DFT results

hexagonal WMo$_{3}$C$_{4}$ [P$\bar{6}$m2] by r2SCAN+D3(BJ)-ATM => density of states within about 0.2 eV of the Fermi energy 0.195 states/eV per atom